First-principles data

Task: estimate the DSH result for Mg5ZnO6 [P-3m1] (5 GPa).
Answer: calculated smallest direct gap 7.301 eV